Simulation summary

PBEsol on r²SCAN geometries run on Si(111) with an on-top H monolayer (one per top Si) plus an additional 0.9 HF per nm², recoil ejection of SiF from the surface, outward momentum normal to the surface imparted to the entire SiF moiety, attached via 3 Si–Si bonds with its Si lying 1.63 Å beneath the topmost atom, 1.15 nm² simulation cell, 0 K (remark: the same calculation in r2SCAN missed its lab check on differences between elements' cohesive energies) finished: energy to remove a neutral SiF fragment to infinity without any relaxation = 6.40 eV